Computed values

Within rSCAN, Ba2 Mg1 O3 (#164) is found to have a hole effective mass mh* harmonically averaged over directions of 1.037 mₑ.
Ba1 Fe1 O1 S1 (#11) was studied in r2SCAN, where its hole effective mass mh* harmonically averaged over directions equals 5.191 mₑ, its max. Γ phonon freq. (computed cell) equals 667.5 cm^-1 and its highest spin magnetic moment among all atomic sites equals 3.137 μ_B.
Within HISS, Co1 Fe1 La2 O6 (#148) is found to have a hole effective mass mh* harmonically averaged over directions of 0.838 mₑ and a highest spin magnetic moment among all atomic sites of 4.170 μ_B.
Within r2SCAN, Cs1 O6 Ta1 Te1 (#149) is found to have a hole effective mass mh* harmonically averaged over directions of 1.994 mₑ.
Within r2SCAN, ordered Mg0.5Zn0.5Se (#156) is found to have a hole effective mass mh* harmonically averaged over directions of 0.425 mₑ.
Within LDA, Rb3NbSe4 (I-43m) is found to have a hole effective mass mh* harmonically averaged over directions of 1.092 mₑ.
Within PBEsol, Ca4 N1 P1 Se1 (#63) is found to have a hole effective mass mh* harmonically averaged over directions of 0.323 mₑ, a Hill shear modulus of 41.71 GPa, a Young's modulus (Voigt–Reuss–Hill average) of 101.6 GPa, a max. Γ phonon freq. (computed cell) of 527.5 cm^-1, a polycrystalline Poisson's ratio ν (Hill average) of 0.217 and a longitudinal wave speed cL in a polycrystal of 6.162 km/s.
Within mBJ, lithium stannate (#36) is found to have a hole effective mass mh* harmonically averaged over directions of 2.027 mₑ.
Within HSE06, Al1 Ca1 Rh1 Zr1 (#216) (remark: doubtful) is found to have a hole effective mass mh* harmonically averaged over directions of 0.747 mₑ.
ordered Cd0.4Zn0.6Te (#119) was studied in r2SCAN, where its hole effective mass mh* harmonically averaged over directions equals 0.227 mₑ.
Ba2 Ca1 S4 Sr1 (#10) was studied in LDA (VWN), where its hole effective mass mh* harmonically averaged over directions equals 0.555 mₑ.
Within SG4, Cs1 In1 S2 (#119) (remark: doubtful) is found to have a hole effective mass mh* harmonically averaged over directions of 1.256 mₑ.
Within WC, Ga4 S1 Se3 Te2 (#8) is found to have a hole effective mass mh* harmonically averaged over directions of 0.429 mₑ.
Within PBEsol, Ge1 I1 Na1 O6 (#149) (remark: doubtful) is found to have a hole effective mass mh* harmonically averaged over directions of 5.490 mₑ.
Within LDA, Hg2Mg3ZnS6 (Cm) is found to have a hole effective mass mh* harmonically averaged over directions of 0.319 mₑ.
Within r2SCAN, Cs3 P1 S3 (#160) (remark: doubtful) is found to have a hole effective mass mh* harmonically averaged over directions of 2.388 mₑ.